Simulation summary

Within transition-state theory on optB88-vdW//r²SCAN+rVV10, the reaction [I]* + HfCp(NMe2)3 → NMe2* + [I]Hf(C5H5)(NMe2)2 (HfCp(NMe2)3 = (cyclopentadienyl)tris(dimethylamido)hafnium) at a full inhibitor layer of iodoethane (bound by EtI → C2H5* + I*; 1.7 per nm²), less one molecule per cell, on amorphous HfO2 with 6.7×10¹⁴ OH/cm² (supercell area 1.19 nm², p_gas = 10 Pa) (remark: not checked against measurements; one patch of a glass that a learned potential made; with estimated vibrations) is found to have a log10[k(250 °C)/s⁻¹] for the adsorbed precursor state reacting of -4.5.
Within PBE0-D3(BJ)//ωB97X-D3(BJ), the gas-phase ion-pair formation e⁻ + ClCO → CCl⁺ + O⁻ + e⁻ (remark: not checked against measurements) is found to have a thermochemical onset at 0 K of 15.00 eV.
Within r²SCAN with HSE06 band edges, interstitial B in Si2CN4 (space group Aea2) (remark: a lower state may be missing; an unsure finite-size correction; the host's gap may be too narrow) is found to have a (+1/+3) transition level above the valence band of 1.02 eV and a (+1/+3) transition level below the conduction band of 4.75 eV.
Within scalar-relativistic LDA, a free pair of neutral argon and thallium atoms (zero of energy at infinitely separated atoms, lowest electronic state obtained) (remark: not checked against measurements) is found to have a V(r = 0.7 Å) of 688.1 eV, a V(r = 0.8 Å) of 416.1 eV and a V(r = 0.9 Å) of 260.7 eV.